DFT-PBE predicts that trigonal Hf2TiSi3C6 (space group P31m) has an orientationally averaged effective hole mass (harmonic average) of 0.889 m_e, a Hill-averaged shear modulus GH of 69.66 GPa, a polycrystalline Young's modulus (Hill) of 183.6 GPa, a maximum zone-centre vibrational frequency of the computational cell of 772.4 1/cm, an energy of mixing ΔE_mix (reference states: HfSiC2 and TiSiC2, both in space group P3m1) of -5.028 meV/atom and a Hill-averaged Poisson ratio of 0.318.